Compound	Symmetry	System	Functional	Remark	Result
HoTaO4	P2/c	(010) surface	band alignment in G0W0 (on r²SCAN's bands)	4f levels left out	IP (G0W0, most stable surface) 9.16 eV; EA (G0W0, most stable surface) 2.86 eV
ordered W0.75Mo0.25Se2	P-6m2	(0001) slab	band alignment in G0W0 (on r²SCAN's bands)	-	IP (G0W0, most stable surface) 5.58 eV; EA (G0W0) 4.18 eV
Mg2ZnTe3	Cmc2_1	(100) slab	band alignment in G0W0 (on r²SCAN's bands)	-	IP (G0W0, most stable surface) 6.89 eV; EA (G0W0) 3.26 eV
Sc3GaO6	Ia-3	(111) slab	G0W0 from r²SCAN, with the vacuum from r²SCAN	-	IP (G0W0, most stable surface) 7.94 eV; EA (G0W0, most stable surface) 2.97 eV
MgTaO4	P-1	(010) surface	band alignment in G0W0 (on r²SCAN's bands)	-	IP (G0W0, most stable surface) 7.40 eV; EA (G0W0, most stable surface) 1.80 eV
Zr3SnO8	P1	(1-10) surface	G0W0 from r²SCAN, with the vacuum from r²SCAN	from the mean of two faces 0.5 eV apart; about 1.2 eV more on a face of like energy	IP (G0W0, most stable surface) 7.48 eV; EA (G0W0, most stable surface) 1.98 eV
CaY2O4	Fd-3m	(100) slab	band alignment in G0W0 (on r²SCAN's bands)	-	IP (G0W0, most stable surface) 6.69 eV; EA (G0W0) 0.18 eV
MgGa2SiN4	I-42m	(110) slab	band alignment in G0W0 (on r²SCAN's bands)	from the mean of two faces 0.9 eV apart	IP (G0W0, most stable surface) 7.28 eV; EA (G0W0, most stable surface) 2.60 eV
delta′-SrSiO3	P21/c	(100) surface	band alignment in G0W0 (on r²SCAN's bands)	about 1.7 eV less on a face of like energy	IP (G0W0, most stable surface) 9.15 eV; EA (G0W0, most stable surface) 1.23 eV
La3YO6	R-3	(21-34) slab	band alignment in G0W0 (on r²SCAN's bands)	-	IP (G0W0, most stable surface) 5.89 eV; EA (G0W0) -0.27 eV
BaPbSi2O6	Cmcm	(010) slab	band alignment in G0W0 (on r²SCAN's bands)	-	IP (G0W0, most stable surface) 6.21 eV; EA (G0W0, most stable surface) -0.14 eV
TlAlTe2	I4/mcm	(110) slab	band alignment in G0W0 (on r²SCAN's bands)	about 1.1 eV more on a face of like energy	IP (G0W0, most stable surface) 5.28 eV; EA (G0W0) 3.86 eV
Li3ScO3	R-3	(0001) slab	band alignment in G0W0 (on r²SCAN's bands)	-	IP (G0W0, most stable surface) 5.72 eV; EA (G0W0, most stable surface) -2.04 eV
double perovskite NaBa2IO6	-	(111) slab	band alignment in G0W0 (on r²SCAN's bands)	-	IP (G0W0, most stable surface) 5.65 eV; EA (G0W0, most stable surface) 0.39 eV
Bi4As2Se3	P-3m1	(0001) surface	band alignment in G0W0 (on r²SCAN's bands)	-	IP (G0W0, most stable surface) 6.01 eV; EA (G0W0) 5.42 eV
K3La(PO4)2	P2_1/m	(100) slab	band alignment in G0W0 (on r²SCAN's bands)	about 1.4 eV more on a face of like energy	IP (G0W0, most stable surface) 6.42 eV; EA (G0W0, most stable surface) -2.11 eV
Ho3GaS6	Cmc2_1	(110) slab	band alignment in G0W0 (on r²SCAN's bands)	4f levels left out	IP (G0W0, most stable surface) 6.90 eV; EA (G0W0, most stable surface) 3.35 eV
ordered ZnTe0.5S0.5	P-4m2	(112) slab	band alignment in G0W0 (on r²SCAN's bands)	-	IP (G0W0, most stable surface) 6.35 eV; EA (G0W0) 4.07 eV
RbNa(OH)2	I4/mcm	(100) surface	band alignment in G0W0 (on r²SCAN's bands)	-	IP (G0W0, most stable surface) 7.06 eV; EA (G0W0) -0.14 eV
Y2O2Te	I4/mmm	(001) surface	band alignment in G0W0 (on r²SCAN's bands)	-	IP (G0W0, most stable surface) 7.05 eV; EA (G0W0, most stable surface) 4.80 eV
ordered Cd0.2Zn0.8Se0.8S0.2	Imm2	(010) slab	band alignment in G0W0 (on r²SCAN's bands)	-	IP (G0W0, most stable surface) 6.96 eV; EA (G0W0) 4.33 eV
Pb2HgO2I2	C2/m	(001) surface	band alignment in G0W0 (on r²SCAN's bands)	-	IP (G0W0, most stable surface) 6.91 eV; EA (G0W0) 3.90 eV
Ba3Al3N5	P-1	(10-1) surface	band alignment in G0W0 (on r²SCAN's bands)	-	IP (G0W0, most stable surface) 2.67 eV; EA (G0W0) -0.37 eV
TlLaZrO4	P4/nmm	(001) slab	band alignment in G0W0 (on r²SCAN's bands)	-	IP (G0W0, most stable surface) 5.19 eV; EA (G0W0) 1.74 eV